Within HSEsol, the (110) facet of tetragonal zircon BVO (5.2 Å thick) is found to have a VBM depth below vacuum of 8.85 eV.
Within HSE06, the (100) facet of LiMgAs (P4/nmm, no. 129) (11.8 Å thick) is found to have a VBM depth below vacuum of 3.81 eV.
Within PBE+rVV10L, the (001) surface of θ-Al2O3 (C2/m) (21.9 Å film) is found to have a VBM depth below vacuum of 6.59 eV.
A neutral selenium monovacancy (site 3 of 3) in a sheet of WSSe (supercell size: 27 atoms) was studied in PBEsol (remark: doubtful), where its VBM depth below vacuum equals 5.57 eV.
Within HSEsol, a slab cut parallel to the (100) plane of ordered Hf0.5Ti0.5O2 (around 12 Å in thickness, indices relative to the ordered structure's axes, outermost O exchanged for Te) is found to have a VBM depth below vacuum of 5.44 eV.
The (11-20) facet of h-tungsten(VI) oxide (P6/mmm, no. 191) (12.4 Å thick) was studied in PBE, where its VBM depth below vacuum equals 6.21 eV.
The (110) facet of chalcopyrite silver thiogallate (I-42d, no. 122) (8.2 Å thick) was studied in PBE, where its VBM depth below vacuum equals 5.96 eV.
A 2D sheet of ordered Zr0.5Ti0.5SSe (Pm, no. 6) (N = 2 layers) was studied in r2SCAN (remark: doubtful), where its VBM depth below vacuum equals 5.64 eV.
A slab cut parallel to the (100) plane of titanium dioxide (thickness: approx. 14 Å) was studied in PBEsol, where its VBM depth below vacuum equals 7.60 eV.
A slab cut parallel to the (110) plane of indium arsenide (thickness ≈ 9 Å, P substituted for the outermost As) was studied in PBEsol, where its VBM depth below vacuum equals 5.10 eV.
Within PBE, a (110) film of ZnTe (about 9 Å thick, with Se for the outermost Te) is found to have a VBM depth below vacuum of 5.43 eV.
Within revPBE+D3(BJ), a 2D sheet of gallium selenide (biaxial strain ε_∥ = -0.8%) is found to have a VBM depth below vacuum of 5.78 eV.
Within PBEsol, the (11-20) facet of ordered InAs0.5Sb0.5 (P3m1, no. 156) (6.7 Å thick) is found to have a VBM depth below vacuum of 5.01 eV.
Within r2SCAN, the (11-20) facet of ordered In0.25Ga0.5Al0.25Sb (R3m, no. 160) (6.6 Å thick) is found to have a VBM depth below vacuum of 4.90 eV.
The (001) facet of pyrite-type CdSe2 (13.5 Å thick) was studied in r2SCAN, where its VBM depth below vacuum equals 5.24 eV.
Within LDA, a sheet of Ga2SeS (P3m1) (3 layers) (remark: doubtful) is found to have a VBM depth below vacuum of 5.75 eV.
The (10-10) facet of wurtzite indium antimonide (12.1 Å thick) was studied in WC, where its VBM depth below vacuum equals 4.50 eV. Experiment gives InSb (F-43m) an ionisation energy of 4.77 eV (photothreshold).
Within HSE06@PBE, the (0001) facet of beta-germanium nitride (P63/m, no. 176) (4.7 Å thick) is found to have a VBM depth below vacuum of 6.93 eV.
The (100) facet of β-gallium(III) oxide (17.9 Å thick) was studied in revPBE+D3(BJ), where its VBM depth below vacuum equals 6.87 eV.
A 2D sheet of gold(I) bromide (P42/ncm, no. 138) (1L) was studied in LDA, where its VBM depth below vacuum equals 5.58 eV.
The (100) surface of Ga3P2As (Imm2) (5.8 Å film) was studied in HSE06@PBE, where its VBM depth below vacuum equals 5.66 eV.
Within PW91, the (010) surface of CSi7 (Cm) (3.6 Å film) is found to have a VBM depth below vacuum of 5.03 eV.
The (11-20) facet of InAlS3 (R3c, no. 161) (9.5 Å thick) was studied in PBE, where its VBM depth below vacuum equals 6.18 eV.
Within PBE+D3(BJ), a 2D sheet of Janus SnSSe (N = 4 layers) (remark: doubtful) is found to have a VBM depth below vacuum of 6.34 eV.